Calculated properties

With r²SCAN with half a core hole, we obtain for an O atom (neighbours Ga at 1.82 Å (which has 4 O), Ga at 1.97 Å (5 O), In at 2.19 Å (5 O)) in amorphous In-Ga oxide (In:Ga = 1:5) (defect-free, quenched sample 4, 1 eV broadening, energy scale calibrated to ZnO's measured peak) (remark: not checked against measurements; a learned potential made the glass) an O K-edge absorption cross section at the 1st of 4 peaks of 0.75 Mb, an O K-edge XAS peak cross-section (peak 2 of 4) of 1.15 Mb, a photoabsorption cross-section σ at the 3rd of 4 O K-edge peaks of 0.99 Mb and an absolute height of the 4th of 4 oxygen K-edge XAS peaks of 0.47 Mb. Calculations on an O atom (bonded to 2 In and 1 Ga; 3.33 Å from the defect) at an O vacancy holding one H (charge +1; as H on metal; the missing O was bonded to 1 In and 2 Ga; nearest metals Ga at 1.6 Å, In at 2.1 Å, Ga at 2.1 Å, In at 3.5 Å and Ga at 3.7 Å) in non-crystalline In-Ga oxide of metal composition In:Ga = 1:1 with LAK on r²SCAN geometries (remark: such values missed their lab check; a learned potential made the glass) yield a ¹⁷O NMR quadrupolar coupling parameter C_Q of 3.64 MHz. With HSE06 at r²SCAN's lattice, we obtain for the hydrogen–chlorine complex (H<sub>i</sub>–Cl<sub>O</sub>) in monoclinic ZrO<sub>2</sub> (charge -1, at a 3-fold site of O, C1 symmetry, local vibrational mode: the 2nd highest of 3) a harmonic wavenumber for a supercell of 72 lattice sites with single-k-point sampling of 1158 cm⁻¹. Calculations on SiH3(NMe2) adsorbed on Si(111), with one OH on each top Si atom (non-dissociative adsorption, θ = 0.87 nm⁻²) with r²SCAN+rVV10 (remark: an idealized termination) yield an O-H(surf)···N hydrogen bond length (shortest, H···N) of 1.73 angstrom, a largest change in silicon-nitrogen bond length on adsorption of 0.027 angstrom and a largest change in carbon-nitrogen bond length on adsorption of 0.018 angstrom. Calculations on CH3CH2CH3 adsorbed on Co/Si-terminated CoSi2(110) with optB88-vdW//rev-vdW-DF2 (remark: the same calculation in rev-vdW-DF2 missed its lab check) yield a chemisorption or physisorption energy (negative if bound) of -0.45 eV and a ΔE<sub>form</sub> (ref. CH<sub>4</sub>(g) and H<sub>2</sub>(g)) of 0.88 eV. With HSE06-D3(BJ)//r²SCAN+rVV10, we obtain for the reaction O-WF5* + tBuOH → O-WF4(OtBu)* + HF (co-reactant's ligand exchange; following O-H* + WF6 → O-WF5* + HF; the grafted W is bonded to one O of the surface) on α-cristobalite SiO2(101) with 4.9 single silanols per nm² (1.63 nm² cell) an E<sub>LUMO</sub> − E<sub>vac</sub> of the slab after reaction, with any gaseous byproduct removed of -3.95 eV. With r²SCAN on HSE06 geometries, we obtain for Mg on Al's site next to Zr on Al's site in α-Al2O3 in R-3c (charge +1, spin 1/2, about C1 symmetry, nucleus: O with 4 Al at 1.89 to 2.07 Å, 2.37 Å from the atom with the most spin) a ¹⁷O nuclear quadrupole coupling e²Qq/h of -3.25 MHz and an atomic spin population (Voronoi partitioning) of 0.289 electrons. Calculations on one extra Ag atom in cubic TiC in Fm-3m (in a C site, the original C pushed off it) with r2SCAN yield a Bader charge on Ag of -0.38 e, a local magnetic moment on Ag of 0 Bohr magnetons, a relaxation volume of 22.5 Å³, a minimum Ag-C distance of 2.20 angstrom and a minimum Ag-Ti distance of 2.40 angstrom. Calculations on a surface Ta atom (bonded to 9 Ta, and to O and N of the adsorbate; 0.2 Å above the adsorbate-free surface's top heavy atom) beside reacted NO (split into N (on Ta) and O (on Ta)) on bare Ta(110) (coverage 0.81 per nm²) with PBEsol ΔSCF on r²SCAN+rVV10 geometries (remark: other products may be lower) yield a Ta 4f7/2 binding energy (referenced to the Fermi level, calibrated to one measured line) of 22.34 eV and an E<sub>B</sub>(Ta 4f7/2) − E<sub>B</sub>(substrate Ta 4f7/2) of 0.77 eV. With rev-vdW-DF2, we obtain for AlH<sub>2</sub>(acac)* on Pt(111) (acac: acetylacetonate) a nearest-neighbour C_ads–Pt_surf distance of 2.07 angstrom, a largest C-C bond length inside the adsorbate of 1.56 angstrom, a longest intra-adsorbate Al-O bond length of 1.95 angstrom, a longest intra-adsorbate C-O bond length of 1.34 angstrom and a longest intra-adsorbate Al-H bond length of 1.60 angstrom. With binary-encounter-Bethe (BEB) theory on Hartree-Fock orbitals with an ωB97M-V threshold, we obtain for gaseous GaHMe (name: hydrido(methyl)gallium) (remark: this method missed its lab check) a peak electron-impact TICS of 6.90 Å². Calculations on SiMe3(NMe2) adsorbed on AlN(10-10), with one NH2 on each top Al and one H on each top N (non-dissociative adsorption, θ = 1.08 nm⁻²) with r²SCAN+rVV10 yield a q<sub>ads</sub> (Bader, net) of -0.01 e and a vacuum-level change caused by the adsorbate of -0.15 eV. With r²SCAN on r²SCAN+rVV10 geometries, we obtain for intact adsorbed EtSH on hydroxylated monoclinic HfO2(-111), with 2.3 terminal OH, 2.3 bridging OH and 2.3 H2O per nm² (coverage 0.76 per nm²) a ΔVL on adsorption with respect to the adsorbate-free substrate of -0.35 eV. With r²SCAN+rVV10, we obtain for Gd-substituted polar orthorhombic HfO<sub>2</sub> with Gd on 6.25% of cation sites and 1.56% of the O sites vacant to compensate it (Hf<sub>30</sub>Gd<sub>2</sub>O<sub>63</sub> SQS (one configuration), (111) film strained biaxially by +1%, collective polarization reversal, o-t-o path) a mean anion shift relative to the cation sublattice of 0.521 angstrom and an average dynamical charge per anion along the switching path of -1.94 e. With r²SCAN+rVV10//rev-vdW-DF2, we obtain for AlH(CH3)2 adsorbed on Al-terminated RuAl(100) precovered with 1.9 dmbd per nm² (1.61 nm² cell, dmbd: 2,3-dimethylbutadiene) (remark: the same calculation in rev-vdW-DF2 missed its lab check on clean surfaces) a chemisorption or physisorption energy (negative if bound) of -2.02 eV. Calculations on vacancy-assisted beryllium migration in orthorhombic ZrSi<sub>2</sub> in Cmcm (on Si's site, paired with a Si vacancy, axes c < a < b, rich limits from the pure elements or spontaneous vacancy formation, competing phases ignored) with r2SCAN (remark: this method missed its lab check; diffusion in real samples may be far faster) yield a Zr-rich activation energy for diffusion via equilibrium vacancies of 1.62 eV and a Si-rich activation energy for diffusion via equilibrium vacancies of 2.41 eV.